According to DFT-r2SCAN, V5Ir (Cmmm, No. 65) has an ε″ (interband, 3 eV) of 26 and an ε″ (interband, 5 eV) of 10.
According to DFT-r2SCAN, Hf3Zr3GeSb2 (P-62m, No. 189) has an ε″ (interband, 3 eV) of 8.5 and an ε″ (interband, 5 eV) of 7.4.
At the DFT-r2SCAN level, Sr3In2Ga3 (Cmcm, No. 63) shows an ε″ (interband, 3 eV) of 14 and an ε″ (interband, 5 eV) of 4.1.
At the r2SCAN+rVV10 level, AgAsSe (Pnma, No. 62) shows an ε″ (interband, 3 eV) of 9.6 and an ε″ (interband, 5 eV) of 5.7.